At the PBE0@PBE level, monoclinic zirconium(IV) chloride [P2/c] (under uniaxial strain of -4.5% in the [010] direction) shows a calculated smallest direct gap of 5.807 eV.